Within DFT-HSE06, In$_{4}$Te$_{2}$SeS (space group P3m1, No. 156) (biaxial ε$_{∥}$ = -1.5%, (0001) plane) is found to have a calculated band-gap energy of 0.81 eV.